1. C8H20S2Si2 [P-1]: r2SCAN+rVV10 shifted to the HSE06 gap refractive index at 589 nm (at 33° from a) 1.67, refractive index at 589 nm (at 30° from c) 1.70, refractive index at 589 nm (at 49° from b) 1.71
2. monoclinic La2UPuN6 [P21/c, no. 14]: r2SCAN shifted to the HSE06 gap refractive index at 589 nm (nearly perpendicular to the ab plane) 3.26, refractive index at 589 nm (along b) 3.31, refractive index at 589 nm (at 6° from a) 3.51
3. Sr2MgAsP [Cmc21]: r2SCAN+rVV10 shifted to the HSE06 gap refractive index at 589 nm (along a) 3.13, refractive index at 589 nm (along b) 3.06, refractive index at 589 nm (along c) 3.14
4. RbLuZnS3 [Cmcm]: r2SCAN+rVV10 shifted to the HSE06 gap refractive index at 589 nm (along a) 2.29, refractive index at 589 nm (along b) 2.17, refractive index at 589 nm (along c) 2.30
5. rhombohedral Li4PmHo3Se8 [R-3m, no. 166]: r2SCAN shifted to the HSE06 gap refractive index at 589 nm (across c) 2.71, refractive index at 589 nm (along c) 2.56
6. triclinic C36H30Ge2O2 [P-1, no. 2]: r2SCAN+rVV10 shifted to the HSE06 gap refractive index at 589 nm (at 31° from c) 1.70, refractive index at 589 nm (at 30° from b) 1.78, refractive index at 589 nm (at 53° from a) 1.82
7. Ca2MnSbO6 [P21/m]: r2SCAN+U shifted to the HSE06 gap refractive index at 589 nm (at 16° from a) 1.98, refractive index at 589 nm (at 20° from c) 2.14, refractive index at 589 nm (along b) 2.23
8. monoclinic Pb4HgBr8 [C2/m, no. 12]: r2SCAN shifted to the HSE06 gap + SOC refractive index at 589 nm (at 66° from a) 2.44, refractive index at 589 nm (along b) 2.53, refractive index at 589 nm (at 16° from c) 2.56
9. hexagonal KLuPo2 [P63/mmc, no. 194]: r2SCAN+rVV10 shifted to the HSE06 gap refractive index at 589 nm (across c) 3.39, refractive index at 589 nm (along c) 2.93
10. orthorhombic Y2BiNpO8 [Cmmm, no. 65]: r2SCAN shifted to the HSE06 gap refractive index at 589 nm (along a) 0.00, refractive index at 589 nm (along b) 2.14, refractive index at 589 nm (along c) 2.77
11. monoclinic CdC6O4Cl2·3H2O [C2/c, no. 15]: r2SCAN+rVV10 shifted to the HSE06 gap refractive index at 589 nm (at 23° from a) 1.77, refractive index at 589 nm (along b) 1.97, refractive index at 589 nm (at 25° from c) 2.32
12. monoclinic (NH4)4P2O7 [C2/c, no. 15]: r2SCAN+rVV10 shifted to the HSE06 gap refractive index at 589 nm (nearly perpendicular to the bc plane) 1.51, refractive index at 589 nm (at 5° from c) 1.52, refractive index at 589 nm (along b) 1.52; vs observed: refractive index = 1.521 (at 589 nm, greatest principal value)
13. monoclinic K2Sc2SnSe6 [C2/m, no. 12]: r2SCAN+rVV10 shifted to the HSE06 gap refractive index at 589 nm (perpendicular to the ab plane) 2.49, refractive index at 589 nm (along b) 3.05, refractive index at 589 nm (along a) 3.14
14. Rb2Bi(IO3)5 [Aem2]: r2SCAN shifted to the HSE06 gap + SOC refractive index at 589 nm (along a) 2.04, refractive index at 589 nm (along b) 2.09, refractive index at 589 nm (along c) 2.03
15. K2MnV4O12 [P21/c]: r2SCAN+U shifted to the HSE06 gap refractive index at 589 nm (along c) 2.00, refractive index at 589 nm (along b) 2.06, refractive index at 589 nm (perpendicular to the bc plane) 2.10; vs observed: refractive index = 1.988 (ronneburgite, single crystal, at 589 nm, greatest principal value), refractive index = 1.925 (ronneburgite, single crystal, at 589 nm, least principal value)
16. orthorhombic Cs2LiMnS4 [Fddd, no. 70]: r2SCAN+rVV10 shifted to the HSE06 gap refractive index at 589 nm (along a) 3.00, refractive index at 589 nm (along b) 2.69, refractive index at 589 nm (along c) 2.35
17. Cs2InTiCl6 [Immm]: r2SCAN+U+rVV10 shifted to the HSE06 gap refractive index at 589 nm (along a) 2.01, refractive index at 589 nm (along b) 2.01, refractive index at 589 nm (along c) 2.00
18. monoclinic RbCoTiS3 [P21/m, no. 11]: r2SCAN shifted to the HSE06 gap refractive index at 589 nm (at 55° from c) 3.26, refractive index at 589 nm (along b) 2.77, refractive index at 589 nm (at 30° from a) 2.61
19. monoclinic Cs4Pr6OsI13 [C2/m, no. 12]: r2SCAN+rVV10 shifted to the HSE06 gap refractive index at 589 nm (along b) 2.43, refractive index at 589 nm (at 6° from a) 2.43, refractive index at 589 nm (nearly perpendicular to the ab plane) 2.54
20. trigonal MgNiCoF6 [P-31c, no. 163]: r2SCAN+U shifted to the HSE06 gap refractive index at 589 nm (across c) 1.52, refractive index at 589 nm (along c) 1.50
21. trigonal Li3GdAs2 [P-3m1, no. 164]: r2SCAN shifted to the HSE06 gap refractive index at 589 nm (across c) 4.65, refractive index at 589 nm (along c) 3.68
22. NH4Eu(SO4)2 [P21/c]: r2SCAN+rVV10 shifted to the HSE06 gap refractive index at 589 nm (at 28° from a) 1.71, refractive index at 589 nm (along b) 1.72, refractive index at 589 nm (at 30° from c) 1.88; vs observed: NH4Eu(SO4)2 (phase not stated): refractive index = 1.602 (at 589 nm, least principal value)
23. rhombohedral KCeSeS [R3m, no. 160]: r2SCAN+rVV10 shifted to the HSE06 gap refractive index at 589 nm (across c) 2.13, refractive index at 589 nm (along c) 2.02
24. tetragonal Sr3Sn2O7 [I4/mmm, no. 139]: r2SCAN shifted to the HSE06 gap refractive index at 589 nm (across c) 1.90, refractive index at 589 nm (along c) 1.91
25. triclinic AlSO2Cl3 [P-1, no. 2]: r2SCAN+rVV10 shifted to the HSE06 gap refractive index at 589 nm (at 33° from b) 1.59, refractive index at 589 nm (at 36° from c) 1.68, refractive index at 589 nm (at 37° from a) 1.84
26. triclinic C8H8O4F2 [P-1, no. 2]: r2SCAN+rVV10 shifted to the HSE06 gap refractive index at 589 nm (at 21° from c) 1.47, refractive index at 589 nm (at 27° from b) 1.70, refractive index at 589 nm (at 38° from a) 2.37
27. PbAmF7 [P21]: r2SCAN shifted to the HSE06 gap refractive index at 589 nm (nearly perpendicular to the bc plane) 2.08, refractive index at 589 nm (along b) 2.44, refractive index at 589 nm (at 9° from c) 2.48
28. rhombohedral Rb2Ag2MgCl6 [R-3m, no. 166]: r2SCAN+rVV10 shifted to the HSE06 gap refractive index at 589 nm (across c) 1.77, refractive index at 589 nm (along c) 1.71
29. orthorhombic NaMnVO4 [Cmcm, no. 63]: r2SCAN+U shifted to the HSE06 gap refractive index at 589 nm (along a) 2.06, refractive index at 589 nm (along b) 2.15, refractive index at 589 nm (along c) 2.05
30. monoclinic Y2Ag2Se3S [Cm, no. 8]: r2SCAN shifted to the HSE06 gap refractive index at 589 nm (nearly perpendicular to the ab plane) 2.95, refractive index at 589 nm (at 5° from a) 2.99, refractive index at 589 nm (along b) 3.02
31. monoclinic Li2MnF5 [C2/c, no. 15]: r2SCAN+U shifted to the HSE06 gap refractive index at 589 nm (at 7° from c) 1.45, refractive index at 589 nm (nearly perpendicular to the bc plane) 1.53, refractive index at 589 nm (along b) 1.54
32. tetragonal Li2BaGeS4 [I-42m, no. 121]: r2SCAN shifted to the HSE06 gap refractive index at 589 nm (across c) 2.21, refractive index at 589 nm (along c) 2.20